Relaxed structures from a DFT study of In on Al's site at the Al core of the 90° Shockley partial in AlAs (F-43m)

They can include metastable forms and reference structures, such as a clean host or a free molecule. Learned potentials proposed many of the starting structures, and made any amorphous part.

The defect in the dipole's cell (Al287As288In, charge +1, net moment 1 μB), relaxed in r2SCAN:
576
Lattice="19.6482 -19.728 0.0167 22.0094 19.728 -0.0284 0 0 16.0645" pbc="T T T"
As 10.99 -10.27 0.02
As 17.978 -10.269 0.006
Al 20.301 -9.449 0.004
As 20.34 -6.987 0.006
As 27.227 -6.996 0.004
Al 22.659 -6.159 0.003
Al 29.537 -6.213 0.024
Al 8.614 -6.15 0.021
As 8.527 -3.693 0.027
As 22.791 -3.696 0.001
As 29.602 -3.746 0.019
Al 3.816 -2.87 0.005
Al 18.211 -2.869 0.001
As 3.466 -0.415 0.043
As 35.476 2.832 0.006
As 21.196 2.875 -0.004
As 14.412 3.02 -0.004
Al 23.526 3.714 -0.006
Al 16.698 3.764 0.005
As 30.653 6.114 0.038
As 16.758 6.204 0.011
As 23.636 6.171 -0.001
Al 12.166 6.995 -0.011
Al 19.056 7.005 0.003
Al 25.965 6.986 0.005
Al 32.99 6.969 0.002
As 12.156 9.431 -0.007
As 25.999 9.449 0
As 19.069 9.456 0.008
Al 14.459 10.222 0.031
Al 21.369 10.283 -0.003
Al 28.327 10.271 0.011
As 21.324 12.743 -0.009
As 28.299 12.737 -0.007
Al 16.72 13.484 -0.002
Al 23.631 13.566 -0.013
Al 18.883 16.829 -0.026
Al 7.925 0.424 0.087
Al 30.636 3.633 0.099
As 14.429 12.667 0.076
Al 31.919 -3.019 0.231
Al 13.986 0.623 0.264
As 32.475 -0.611 0.743
Al 11.674 0.62 1.407
As 34.777 -0.617 1.747
As 12.266 -3.587 1.87
As 28.848 -0.473 1.943
Al 24.369 0.429 1.935
As 10.977 2.941 1.938
As 16.981 -16.842 2.007
Al 19.294 -16.013 2.01
As 19.175 -13.557 2.011
As 26.065 -13.519 1.989
Al 14.48 -12.761 2.017
Al 21.486 -12.735 2.009
As 14.476 -10.278 2.012
As 21.451 -10.277 2.009
As 28.335 -10.268 2
Al 30.651 -9.519 2.013
Al 9.83 -9.411 2.034
Al 16.813 -9.447 2.015
Al 23.756 -9.445 2.011
As 30.641 -7.086 2.017
As 16.855 -6.977 2.02
As 23.787 -6.988 2.01
As 9.845 -6.919 2.025
Al 19.193 -6.16 2.015
Al 26.095 -6.182 2.008
Al 12.194 -6.074 1.957
As 5.031 -3.675 2.022
As 19.328 -3.696 2.02
As 26.193 -3.72 2.002
Al 35.148 -3.049 2.016
Al 21.669 -2.859 2.005
Al 28.5 -2.932 2.018
Al 14.709 -2.819 1.99
As 22.017 -0.409 1.987
Al 4.641 0.424 2.047
Al 17.55 0.411 2.036
Al 39.324 0.433 1.958
As 4.228 2.869 1.994
As 17.773 2.871 2.012
As 24.695 2.878 1.992
Al 34.199 3.586 2.018
Al 20.075 3.707 2.011
Al 27.061 3.681 2.002
Al 6.484 3.765 1.967
Al 13.244 3.808 1.982
As 27.142 6.149 2.008
As 34.151 6.081 2
As 13.3 6.239 2.011
As 20.181 6.165 2.011
Al 8.711 7.023 1.966
Al 15.61 6.993 2.019
Al 22.49 7 2.009
Al 29.487 6.958 2.049
As 15.614 9.435 2.034
As 29.515 9.443 2.02
As 22.523 9.461 2.007
Al 17.91 10.255 2.016
Al 24.839 10.287 2.007
As 17.867 12.708 2.016
As 24.81 12.752 1.998
Al 20.157 13.547 2.001
Al 27.131 13.586 2.002
As 20.037 16.007 1.984
Al 22.324 16.848 1.978
As 21.997 19.305 1.966
Al 32.932 -6.306 2.125
Al 7.356 -2.804 2.06
As 15.274 -0.423 2.071
As 7.019 -0.353 2.195
As 31.766 2.782 2.153
As 32.889 -3.87 2.267
Al 31.078 0.413 2.478
As 11.807 -0.397 3.695
Al 11.199 -2.769 3.933
As 38.116 -0.424 3.908
Al 27.698 0.417 3.899
Al 35.738 0.418 3.882
As 20.442 -16.852 4.017
Al 22.741 -16.021 4.02
As 15.679 -13.564 4.02
As 22.629 -13.566 4.017
Al 18.006 -12.738 4.018
Al 24.925 -12.737 4.013
As 10.994 -10.283 4.033
As 17.979 -10.276 4.019
As 24.883 -10.287 4.015
Al 20.301 -9.454 4.017
Al 27.184 -9.488 4.01
Al 13.318 -9.406 4.014
As 20.341 -6.993 4.018
As 27.182 -7.05 4.016
As 13.34 -6.915 3.997
Al 29.498 -6.338 4.025
Al 22.656 -6.16 4.016
Al 15.699 -6.125 4.028
Al 8.684 -6.02 4.031
As 29.489 -3.918 4.009
As 36.282 -3.773 4.046
As 15.803 -3.656 4.04
As 22.783 -3.7 4.012
As 8.716 -3.501 4.034
Al 3.788 -2.878 4.018
Al 18.187 -2.853 4.026
Al 25.101 -2.877 4.007
As 3.433 -0.425 4
As 25.396 -0.421 3.978
Al 1.116 0.423 3.987
Al 14.101 0.395 4.048
Al 20.919 0.423 4.03
As 28.213 2.839 4.033
As 14.331 2.866 3.969
As 21.212 2.875 4.015
As 35.454 2.86 4.005
As 7.568 3.018 3.991
Al 16.629 3.69 4.01
Al 23.54 3.711 4.005
Al 37.797 3.702 3.981
Al 9.865 3.798 3.96
As 16.725 6.148 4.023
As 9.859 6.24 3.963
As 23.65 6.174 4.011
Al 12.157 7.023 4.013
Al 19.028 6.973 4.017
Al 25.979 6.999 4.013
Al 32.992 6.955 4.016
As 19.054 9.429 4.019
As 12.15 9.458 4.02
As 26.023 9.471 4.011
Al 14.465 10.21 4.049
Al 21.355 10.267 4.015
Al 28.354 10.314 4.019
As 21.314 12.727 4.008
As 28.36 12.802 4.004
Al 16.721 13.498 4.032
Al 23.619 13.554 4.003
As 23.494 16.013 3.988
Al 18.878 16.85 3.981
As 18.577 -0.41 4.085
Al 30.622 3.626 4.149
As 30.649 6.107 4.08
As 14.447 12.645 4.092
Al 31.7 -3.044 4.27
Al 8.051 0.62 4.263
As 31.186 -0.625 4.803
Al 10.369 0.612 5.379
As 28.874 -0.619 5.78
As 34.807 -0.481 5.923
Al 39.294 0.421 5.928
As 10.986 2.941 5.938
As 16.958 -16.852 6.02
Al 19.278 -16.023 6.024
As 19.165 -13.564 6.029
As 26.062 -13.52 6.034
Al 14.514 -12.722 6.029
Al 21.478 -12.743 6.027
As 14.492 -10.251 6.02
As 21.442 -10.284 6.028
As 28.336 -10.269 6.019
Al 23.747 -9.455 6.021
Al 30.647 -9.498 6.045
Al 9.83 -9.414 6.038
Al 16.827 -9.439 6.027
As 16.867 -6.977 6.024
As 23.771 -7.002 6.025
As 9.844 -6.922 6.032
Al 19.202 -6.16 6.027
Al 26.081 -6.212 6.026
Al 12.188 -6.068 6.023
As 26.155 -3.76 6.023
As 5.003 -3.709 6.016
As 19.337 -3.701 6.025
As 12.248 -3.578 6.025
Al 28.463 -3.039 6.006
Al 21.675 -2.864 6.024
Al 35.124 -2.946 6.036
Al 7.315 -2.82 6.015
As 22.03 -0.417 6.034
Al 4.465 0.414 6.041
Al 24.35 0.44 6.008
As 4.217 2.875 6.016
As 17.748 2.865 6.023
As 24.679 2.887 6.021
Al 13.273 3.733 5.982
Al 20.064 3.695 6.018
Al 27.032 3.703 6.019
Al 34.277 3.696 6.049
Al 6.485 3.761 6.018
As 13.293 6.183 6.004
As 20.174 6.156 6.023
As 27.133 6.166 6.028
As 34.199 6.16 6.024
Al 8.713 7.017 5.979
Al 15.597 6.975 6.031
Al 22.486 6.988 6.018
As 22.518 9.449 6.02
As 29.511 9.458 6.033
Al 17.908 10.237 6.028
Al 24.835 10.272 6.018
As 17.874 12.688 6.028
As 24.798 12.734 6.009
Al 20.156 13.55 6.013
Al 27.117 13.562 6.005
As 20.033 16.013 5.993
Al 22.321 16.853 5.992
As 21.995 19.312 5.959
As 30.639 -7.061 6.054
Al 32.941 -6.298 6.111
Al 14.662 -2.797 6.066
As 6.734 -0.422 6.054
Al 17.378 0.42 6.079
Al 29.475 6.98 6.064
As 15.609 9.42 6.054
As 32.907 -3.858 6.197
As 14.992 -0.35 6.195
As 31.945 2.834 6.172
Al 32.594 0.455 6.487
As 10.214 -0.408 7.673
Al 10.835 -2.791 7.933
Al 27.94 0.421 7.915
Al 35.962 0.398 7.885
Al 9.881 3.784 7.937
As 20.434 -16.854 8.035
Al 22.732 -16.021 8.035
As 15.681 -13.557 8.04
As 22.633 -13.56 8.035
Al 18.008 -12.733 8.04
Al 24.919 -12.693 8.025
As 17.978 -10.269 8.039
As 24.896 -10.246 8.03
Al 27.207 -9.451 8.026
Al 13.323 -9.427 8.033
Al 20.301 -9.449 8.037
As 20.339 -6.987 8.039
As 27.227 -6.997 8.035
As 13.363 -6.95 8.014
Al 22.658 -6.16 8.036
Al 8.611 -6.144 8.038
Al 15.716 -6.149 8.035
As 36.276 -3.797 8.024
As 8.521 -3.689 8.027
As 15.846 -3.691 8.033
As 22.791 -3.696 8.034
Al 3.803 -2.876 8.03
Al 18.208 -2.87 8.038
Al 25.113 -2.863 8.026
As 18.563 -0.426 8.042
As 25.557 -0.417 7.955
As 38.265 -0.435 7.971
Al 1.084 0.416 8.03
Al 7.92 0.402 7.995
Al 20.889 0.424 8.023
As 35.475 2.832 8.04
As 7.635 2.876 7.99
As 21.194 2.874 8.031
As 28.244 2.86 8.005
As 14.407 3.015 8.017
Al 23.524 3.713 8.028
Al 37.8 3.709 8.015
Al 16.693 3.759 8.032
As 9.854 6.222 7.981
As 16.756 6.2 8.04
As 23.635 6.17 8.032
Al 12.163 6.991 8.009
Al 19.053 7.002 8.033
Al 25.964 6.984 8.037
Al 32.99 6.969 8.034
As 12.155 9.428 8.022
As 25.998 9.448 8.031
As 19.066 9.453 8.039
Al 21.366 10.28 8.028
Al 28.326 10.27 8.041
As 21.32 12.739 8.022
As 28.297 12.736 8.021
Al 16.719 13.483 8.029
Al 23.626 13.56 8.016
As 23.504 16.02 8.002
Al 18.882 16.828 8.007
As 10.99 -10.27 8.052
Al 29.537 -6.213 8.055
As 29.603 -3.746 8.051
As 3.416 -0.427 8.073
Al 30.636 3.633 8.131
As 30.653 6.114 8.069
Al 14.458 10.22 8.061
As 14.429 12.666 8.107
Al 31.92 -3.019 8.263
Al 13.975 0.619 8.284
As 32.476 -0.61 8.775
Al 11.632 0.643 9.36
As 34.778 -0.617 9.78
As 12.245 -3.564 9.903
As 10.978 2.963 9.94
As 16.98 -16.843 10.042
Al 19.293 -16.014 10.045
As 19.175 -13.557 10.045
As 26.067 -13.518 10.015
Al 14.479 -12.761 10.05
Al 21.486 -12.735 10.042
As 14.476 -10.278 10.045
As 21.452 -10.277 10.042
As 28.337 -10.269 10.03
Al 30.653 -9.518 10.042
Al 16.813 -9.448 10.048
Al 23.757 -9.446 10.043
As 30.642 -7.085 10.048
As 23.788 -6.99 10.042
As 9.84 -6.914 10.049
Al 19.194 -6.161 10.048
Al 26.096 -6.183 10.04
Al 12.187 -6.059 9.99
As 5.011 -3.699 10.047
As 26.195 -3.721 10.034
Al 35.149 -3.049 10.049
Al 21.669 -2.861 10.039
Al 28.501 -2.933 10.05
Al 14.695 -2.826 10.025
As 28.849 -0.474 9.975
As 22.018 -0.41 10.023
Al 24.37 0.428 9.968
Al 39.322 0.433 9.998
As 4.236 2.871 10.023
As 17.762 2.869 10.044
As 24.694 2.877 10.025
Al 20.069 3.704 10.044
Al 27.061 3.68 10.035
Al 6.494 3.765 9.96
Al 13.247 3.817 9.995
As 27.141 6.148 10.04
As 34.15 6.082 10.033
As 13.302 6.247 10.037
As 20.176 6.162 10.043
Al 8.716 7.022 9.986
Al 15.612 6.995 10.047
Al 22.485 6.995 10.041
As 22.517 9.456 10.039
Al 17.911 10.255 10.047
Al 24.834 10.279 10.038
As 17.867 12.708 10.048
As 24.8 12.742 10.029
Al 20.157 13.546 10.032
Al 27.12 13.568 10.03
As 20.036 16.006 10.017
Al 22.323 16.847 10.01
As 21.993 19.303 10.012
Al 9.829 -9.408 10.063
As 16.855 -6.978 10.054
As 19.329 -3.698 10.054
Al 7.337 -2.855 10.055
As 6.952 -0.419 10.062
As 15.228 -0.423 10.117
Al 4.597 0.422 10.052
Al 17.521 0.412 10.08
Al 34.199 3.586 10.051
Al 29.487 6.958 10.081
As 15.615 9.437 10.065
As 29.515 9.443 10.05
Al 32.933 -6.306 10.156
As 31.767 2.782 10.186
As 32.889 -3.869 10.299
Al 31.079 0.413 10.509
As 11.68 -0.371 11.723
As 38.116 -0.423 11.947
Al 27.701 0.416 11.93
Al 35.737 0.418 11.916
As 20.45 -16.853 12.05
Al 22.748 -16.02 12.049
As 22.633 -13.566 12.05
Al 24.928 -12.738 12.042
As 24.885 -10.289 12.047
Al 20.302 -9.456 12.05
Al 27.187 -9.49 12.042
Al 13.316 -9.404 12.045
As 27.184 -7.052 12.048
As 13.336 -6.912 12.025
Al 22.658 -6.162 12.048
As 29.49 -3.919 12.041
As 22.786 -3.703 12.044
Al 3.792 -2.887 12.049
Al 25.103 -2.878 12.039
Al 11.156 -2.785 11.971
As 3.457 -0.43 12.041
As 25.399 -0.422 12.01
Al 1.129 0.422 12.026
As 14.314 2.879 11.999
As 21.208 2.874 12.046
As 35.454 2.86 12.038
As 7.607 3.124 12.015
Al 16.625 3.692 12.043
Al 23.538 3.709 12.037
Al 37.797 3.702 12.015
Al 9.909 3.844 11.959
As 23.648 6.172 12.044
As 9.877 6.272 11.996
Al 12.176 7.043 12.041
Al 19.026 6.972 12.05
Al 25.977 6.996 12.046
Al 32.991 6.958 12.048
As 26.02 9.467 12.043
Al 21.355 10.266 12.047
As 21.313 12.727 12.04
As 28.352 12.792 12.035
Al 23.619 13.552 12.035
As 23.496 16.012 12.021
Al 18.881 16.851 12.015
As 15.679 -13.565 12.052
Al 18.006 -12.739 12.051
As 10.992 -10.279 12.064
As 17.98 -10.277 12.051
As 20.343 -6.995 12.05
Al 29.499 -6.338 12.057
Al 15.698 -6.127 12.06
Al 8.675 -6.037 12.06
As 36.284 -3.771 12.079
As 15.8 -3.658 12.072
As 8.687 -3.517 12.057
Al 18.186 -2.855 12.058
As 18.567 -0.412 12.116
Al 14.048 0.418 12.08
Al 20.914 0.422 12.061
As 28.214 2.839 12.065
As 16.72 6.15 12.055
As 30.648 6.108 12.113
As 19.053 9.429 12.051
As 12.156 9.472 12.051
Al 14.472 10.218 12.081
Al 28.351 10.306 12.051
As 14.45 12.651 12.124
Al 16.724 13.501 12.065
In 8.114 0.57 12.195
Al 30.622 3.626 12.182
Al 31.7 -3.044 12.302
As 31.186 -0.625 12.835
Al 10.61 0.643 13.65
As 28.874 -0.619 13.812
As 14.492 -10.252 14.049
Al 28.464 -3.039 14.038
As 34.805 -0.481 13.956
Al 24.352 0.44 14.037
Al 39.302 0.422 13.963
As 4.236 2.878 14.043
As 10.984 3.009 13.987
Al 20.061 3.694 14.05
Al 13.302 3.756 14.028
As 13.296 6.2 14.041
Al 8.719 7.021 14.019
As 24.796 12.732 14.042
Al 20.159 13.552 14.046
Al 27.116 13.552 14.04
As 20.038 16.016 14.026
Al 22.327 16.855 14.027
As 22.008 19.314 13.998
As 16.962 -16.851 14.052
Al 19.283 -16.024 14.056
As 19.167 -13.565 14.061
As 26.067 -13.512 14.069
Al 14.514 -12.722 14.06
Al 21.48 -12.743 14.06
As 21.444 -10.284 14.06
As 28.339 -10.266 14.053
Al 23.749 -9.457 14.053
Al 30.65 -9.496 14.079
Al 9.829 -9.414 14.072
Al 16.827 -9.441 14.058
As 30.64 -7.059 14.087
As 16.868 -6.978 14.054
As 23.773 -7.003 14.058
As 9.839 -6.92 14.067
Al 32.942 -6.297 14.144
Al 19.204 -6.162 14.057
Al 26.082 -6.213 14.058
Al 12.186 -6.073 14.053
As 26.155 -3.761 14.056
As 5 -3.72 14.052
As 19.339 -3.703 14.054
As 12.243 -3.577 14.051
Al 7.324 -2.877 14.072
Al 21.677 -2.866 14.054
Al 35.124 -2.945 14.069
Al 14.661 -2.797 14.095
As 22.034 -0.418 14.06
Al 4.511 0.423 14.066
Al 17.366 0.422 14.104
As 17.741 2.867 14.055
As 24.679 2.887 14.052
Al 27.032 3.703 14.051
Al 34.276 3.697 14.081
Al 6.498 3.772 14.071
As 20.171 6.156 14.056
As 27.132 6.166 14.06
As 34.198 6.16 14.055
Al 15.604 6.981 14.067
Al 22.484 6.987 14.051
Al 29.475 6.979 14.097
As 15.612 9.426 14.087
As 22.516 9.449 14.053
As 29.51 9.458 14.066
Al 17.912 10.24 14.061
Al 24.834 10.27 14.051
As 17.877 12.691 14.061
As 32.907 -3.857 14.23
As 6.787 -0.477 14.213
As 14.963 -0.345 14.215
As 31.944 2.834 14.205
Al 32.593 0.455 14.52
As 10.209 -0.433 15.811
Al 27.939 0.421 15.948
Al 35.961 0.398 15.915
As 13.366 -6.955 16.04
Al 10.851 -2.831 15.983
As 25.557 -0.417 15.986
As 38.264 -0.435 16
Al 20.895 0.425 16.046
As 7.634 2.887 16.047
As 28.244 2.86 16.037
Al 37.802 3.71 16.045
Al 9.88 3.796 16.025
As 9.856 6.23 16.024
As 23.514 16.027 16.037
As 20.442 -16.854 16.064
Al 22.74 -16.023 16.069
As 15.681 -13.557 16.071
As 22.636 -13.562 16.066
Al 18.008 -12.733 16.071
Al 24.92 -12.692 16.064
As 24.897 -10.245 16.064
Al 13.325 -9.431 16.062
Al 27.207 -9.449 16.06
Al 15.717 -6.149 16.063
As 36.276 -3.796 16.056
As 15.848 -3.69 16.059
Al 25.113 -2.863 16.057
As 18.572 -0.425 16.056
Al 1.115 0.419 16.06
